Calculated properties

formula  system  theory  remark  quadrupole interaction constant C_Q of the ⁷¹Ga nucleus [MHz]
amorphous InGaZnO4 of low density (4.75 g/cm³)  Ga atom (bonded to 4 O; 2.39 Å from the defect) at interstitial H (charge -1; as a hydroxyl; nearest metals Ga at 2.4 Å, In at 2.5 Å, In at 2.6 Å, In at 2.8 Å and Ga at 3.0 Å)  HSE06 on r2SCAN geometries  such values missed their lab check; a learned potential made the glass; it may ionize in a larger cell; metals trap two of the electrons, and in HSE06 such forms are almost never as stable as charge +1; the sign means little, as η is near 1  -12.7